{"compound": "tetragonal CsKMgSe2", "space_group": "I-4m2", "method": "HSE12", "calculated E_g^dir [eV]": 2.851, "median optical transition energy [eV]": 6.405}
{"compound": "tetragonal MgAs2", "space_group": "I4122", "method": "DFT-PBEsol", "hole effective mass (harmonic mean over directions) [m0]": 0.243, "shear modulus (VRH average) [GPa]": 16.30, "E_VRH [GPa]": 43.20, "elastic constant C11 [GPa]": 46.33, "elastic constant C12 [GPa]": 37.25}
{"compound": "monoclinic CaPbCdO2Cl2", "space_group": "Cm", "method": "mBJ", "calculated E_g^dir [eV]": 4.008}
{"compound": "Fe3CoB2", "space_group": "Fmm2", "method": "MACE-MPA-0 (machine-learned potential)", "shear modulus (VRH average) [GPa]": 152.1, "E_VRH [GPa]": 374.9, "highest zone-center phonon frequency of the computed cell [cm⁻¹]": 526.9, "mixing energy relative to Fe2B and Co2B in the I4/mcm structure [meV per atom]": -12.68, "Poisson's ratio (Voigt–Reuss–Hill average)": 0.232, "polycrystalline longitudinal sound velocity [km/s]": 7.522}